Calculations on SiH3SiH2 adsorbed on Si-terminated HfSi(210) (axes b < c < a) with rev-vdW-DF2 yield a net adsorbate charge (Bader partitioning of the electron density) of -0.79 e, an adsorption-induced work function change at a coverage of one adsorbate per 1.07 nm² of 0.14 eV and an upper end of the adsorbate's harmonic vibrational spectrum of 2119 cm-1.
With optB88-vdW//r2SCAN+rVV10, we obtain for the reaction MoH(C5H5)2* + H2 → MoH2(C5H5)* + CpH on amorphous SiO2 with 4.1 OH per nm², carrying the product of O-H* + MoCp2H2 → O-MoH(C5H5)2* + H2 (1.45 nm² cell) (remark: not checked against measurements; one patch of a glass that a learned potential made; the precursor's own reaction is doubtful; the slab has a lower form) a reaction energy from the separated reactants to the separated products of 2.08 eV.
Calculations on C at an interstitial site in baddeleyite (zirconium oxide) (charge +2, C1 symmetry, local vibrational mode: the 3rd highest of 3) with PBEsol at r2SCAN's lattice (remark: its lab check passed, but had no case like this; may lie within the host's longitudinal optical band) yield a harmonic frequency ω of 812 cm-1.
Calculations on the surface reaction Rh(acac)3(ads) → Rh(acac)2(ads) + acac(ads) on Rh(111) at an initial H coverage of 7.6 nm⁻² (1.57 nm² cell, acac: acetylacetonate) with harmonic transition-state theory on rev-vdW-DF2 (remark: this method missed its lab check on clean surfaces' barriers; no saddle, and the path may rise further; may be too fast, as any rise to the separated fragments isn't counted) yield a log10 of the forward rate coefficient in s⁻¹ at 200 °C of 0.1, a log10 of the forward rate coefficient in s⁻¹ at 300 °C of 2.5 and a log10 of the forward rate coefficient in s⁻¹ at 400 °C of 4.1.
Calculations on an O atom (neighbours Zn at 1.87 Å (which has 4 O), In at 2.03 Å (4 O), In at 2.09 Å (4 O); 2.02 Å from the defect) at an O vacancy holding one H (charge 0; as H on metal; the missing O was bonded to 3 In and 1 Zn; nearest metals In at 1.8 Å, Zn at 2.2 Å, In at 2.5 Å, In at 2.7 Å and In at 2.8 Å) in low-density a-InGaZnO4 (ρ = 5.53 g/cm³) with HSE06 on r2SCAN geometries (remark: not checked against measurements; a learned potential made the glass; it may ionize in a larger cell; this form is never the stable one in HSE06) yield an isotropic component of the ¹⁷O hyperfine tensor of -32.8 MHz, a ¹⁷O HFC tensor principal value of least magnitude of -22.0 MHz, an intermediate-magnitude principal value of the ¹⁷O hyperfine tensor of -22.3 MHz and an oxygen-17 principal hyperfine parameter A of largest magnitude of -53.9 MHz.
With a collision-limit estimate on ωB97M-V//PBE0-D3(BJ), we obtain for the gas-phase reaction SiH2(OMe2) → SiH2 + Me2O (remark: not checked against measurements) a maximum possible log10 k∞ at 200 °C, k∞ in s⁻¹ of 7.8, a maximum possible log10 k∞ at 300 °C, k∞ in s⁻¹ of 9.3 and a maximum possible log10 k∞ at 400 °C, k∞ in s⁻¹ of 10.4.
Calculations on a Zn atom (bonded to 4 O; to 5 O without the defect; 2.67 Å from the defect) at interstitial H (charge +1; as a hydroxyl; nearest metals Zn at 2.3 Å, In at 2.4 Å, Ga at 2.5 Å, Zn at 2.7 Å and In at 3.0 Å) in a-InGaZnO (In:Ga:Zn = 4:2:3) with HSE06 on r2SCAN geometries (remark: such values missed their lab check; a learned potential made the glass; includes a lasting rearrangement of the glass; the sign means little, as η is near 1) yield a ⁶⁷Zn quadrupole coupling C_Q (eQV_zz/h) of -9.7 MHz.
Calculations on the reaction RhBr3(g) + e⁻ → RhBr2⁺(g) + Br(g) + 2e⁻ with PBE0-D3(BJ)//ωB97X-D3(BJ) (remark: not checked against measurements; a ground state's spin is unsure) yield a reaction threshold energy from thermochemistry at 0 K of 11.26 eV.
With r²SCAN, we obtain for Mg_Ga at the (11-20) prismatic stacking fault in hexagonal gallium(III) nitride (P6_3mc, #186) (with a shift of 1/2[1-101], charge -1) (remark: not checked against measurements) an E_seg at the site nearest the fault plane, negative for binding of -0.146 eV.
With r2SCAN+rVV10, we obtain for one Bi adatom on free-standing monolayer h-BN with a four-atom hole (one N and its three neighbours) whose 6 rim atoms are replaced by O (at the transition state for passing through) an atom-to-midplane distance of the sheet of 0.10 Å, a QTAIM charge of Bi of 0.54 e, a Hirshfeld moment on Bi of 0.22 Bohr magnetons, a total magnetic moment of 1 Bohr magnetons, a closest Bi–O distance of 2.57 Å and a closest Bi–B distance of 2.96 Å.
Calculations on the deprotonation of [InF(H2O)5]²⁺ in water to give [InF(OH)(H2O)4]⁺ and H⁺ with ωB97M-V/SMD//B3LYP-D4 with no outer waters and a literature proton hydration energy (remark: this method missed its lab check; the method's mean absolute error on like measurements is 4.1 log units) yield a pK_a at 25 °C of 0.5 and a standard free energy of reaction (ΔG°_r, 25 °C) of 3.1 kJ/mol.
Calculations on the reaction NHN* → NH* + N* on Ru(10-15) with RPBE//rev-vdW-DF2 yield an ETS − EIS, with the adsorbed reactant as initial state of 0.30 eV.
With r2SCAN with spin–orbit coupling, we obtain for cubic Li2RhAl (F-43m, #216) (r2SCAN structure) a ρ₀ × λ, isotropic constant electron mean free path of 9.65 ×10⁻¹⁶ Ω m².
With transition-state theory on r2SCAN+rVV10, we obtain for the reaction [CH3O]* + Ru(EtCp)2 → EtCp* + [CH3O]Ru(EtCp) (Ru(EtCp)2 = bis(ethylcyclopentadienyl)ruthenium) at a full inhibitor layer of trimethoxy(phenyl)silane (bound by SiPh(OMe)3 → SiC8H11O2* + CH3O*; 1.1 per nm²) on pristine (100) surface of TiN (1.78 nm² cell, gas at 10 Pa) (remark: not checked against measurements; no saddle was found; the products lie above the transition state; with estimated vibrations) a log10 of the reactive uptake coefficient at 250 °C of -36.3.
With r2SCAN+rVV10, we obtain for m-ZrO2 (space group P21/c) with substitutional Y at 6.25% and Ti at 3.12% of cation sites plus charge-compensating vacancies at 1.56% of O sites (stress-free, one quasi-random Zr29Y2TiO63 cell) (remark: not checked against measurements) an average high-frequency dielectric constant ε∞ of 4.83.
Calculations on the (775) surface of cubic iridium (Fm-3m, #225) (unreconstructed, vicinal to (111)) with RPBE on rescaled PBEsol geometries (remark: not checked against measurements) yield a work function φ of 5.26 eV. When Ir (fcc, Fm-3m) is measured, the work function is 5.3 eV (polycrystal).
Calculations on the N_Te–V_Te complex with the vacancy across the layer in free-standing monolayer 2H-MoTe2 with r2SCAN+rVV10 (remark: not checked against measurements) yield an E_form (neutral, N2(g) and Te(s) reservoirs) of 2.04 eV.
Calculations on the reaction Ru(C6H6)(chd)(g) + 6 AlH3(N(CH3)3)(g) → RuAl6(s) + 2 C6H6(g) + 6 N(CH3)3(g) + 10 H2(g) (chd: 1,3-cyclohexadiene) with rev-vdW-DF2 (remark: this method missed its lab check, putting depositions too far uphill) yield a ΔE_rxn (electronic) of -3.14 eV, a reaction free energy ΔG(T = 200 °C, pi = 1 bar for each gas) of -10.07 eV, a reaction free energy ΔG(T = 300 °C, pi = 1 bar for each gas) of -11.39 eV and a reaction free energy ΔG(T = 400 °C, pi = 1 bar for each gas) of -12.72 eV.
With r2SCAN-D4//ωB97X-D3(BJ), we obtain for the gas-phase dissociative electron attachment e⁻ + TiCp2Cl → TiCpCl⁻ + Cp (remark: not checked against measurements; a ground state's spin is unsure) a reaction threshold energy from thermochemistry at 0 K of 2.88 eV.
Calculations on m-ZrO2 (space group P21/c) with substitutional La at 3.12% and Al at 3.12% of cation sites plus charge-compensating vacancies at 1.56% of O sites (stress-free, one quasi-random Zr30LaAlO63 cell) with GGA-PBEsol (remark: not checked against measurements) yield a shortest pseudocubic lattice parameter of 5.133 Å, an intermediate pseudocubic lattice parameter of 5.197 Å and a largest pseudocubic lattice parameter of 5.310 Å.
With CCSD(T)//ωB97X-D3(BJ), we obtain for the removal of one fluorine atom from an isolated SbF2 molecule to leave SbF (remark: not checked against measurements) a BDE at 0 K of 4.51 eV.
Calculations on the Hf-N bond-breaking reaction in wet etching of an oxidized hafnium nitride surface (modeled as the cluster Hf(OH)3-NH2) by aqueous HF2⁻ (3 further explicit waters, etchant at 1 mol/L, a path on which the metal first binds the new group) with ωB97M-V/SMD//B3LYP-D4 (remark: this method missed its lab check; includes the metal's uptake of water; the metal may hold too few waters) yield a Gibbs energy ΔG of the post-reactive complex relative to the reactants at infinite separation (25 °C) of -184.7 kJ/mol.
With r2SCAN+rVV10, we obtain for an inhibitor layer of aniline (bound by aniline + OH* → C6H6N* + H2O) on amorphous HfO2 with 6.7 OH per nm² (1.19 nm² cell, 0.8 molecules per nm²) (remark: one patch of a glass that a learned potential made) a mean surface-adsorbate N-Hf bond length of 2.11 Å, a mean qB of the largest adsorbed fragment of each molecule of -0.66 e and a Δμ per cell vs. the uninhibited surface (positive for positive end outward) of -0.05 e Å.
With GGA-PBEsol, we obtain for La4C2Cl5 (Immm) (r2SCAN structure, axes a < b < c) (remark: without dispersion, so weakly bound layers or chains may lie too far apart) a ballistic-limit conductance per cross-sectional area, current crossing the (111) plane of 0.184 ×10¹⁵ S/m².